{"formula": "(101) surface of α-cristobalite SiO2 with 4.9 Q³ silanols/nm²", "case": "band of the antisymmetric N-C stretch of CH3 bonded to N (mixed with the rock of CH3 bonded to N; skeletal bend at Si bonded to two C, N and O; one mode per cell) at the reacting site after the step O-H* + SiMe2(NMe2)2 → O-SiMe2(NMe2)* + HNMe2, supercell cross-section 1.6 nm²", "xc": "DFT (PBEsol)", "remark": "the product may have lower forms", "average bond length for the stretching mode [Å]": 1.468}